First-principles data

Formula  System  Functional  Remark  Energy of the transition state relative to the neutral passivated site alone and an electron at the conduction edge of Si [eV]
Si dangling bond back-bonded to three Si atoms near the HfO$_{2}$/Si(001) interface  0.7 Å into the Si from interface 2, the lower (001) face of Si against HfO2, total charge -1, reaction: Si-H → bare Si + H in a nearby bond  HISS  one path at one site in one model; the same calculation in HSE06 missed its lab check  1.97